Calculated properties

Crystal & Case & Method & Mean length of the bonds involved in the stretch [Å] & Cartesian IFC between the bonded atoms in the bond direction [eV/Å²] \\
\hline
α-cristobalite SiO$_{2}$(101) surface with 4.9 single silanol groups per nm² & band of the Si-O stretch of OH bonded to Hf and Si (one mode per cell) at the reacting site before the step O-HfCl3* + H → O-HfCl2* + HCl (earlier: HfCl4 binds at O-H and loses Cl as HCl), 1.6 nm² cell & r²SCAN+rVV10 & 1.675 & 18.7 \\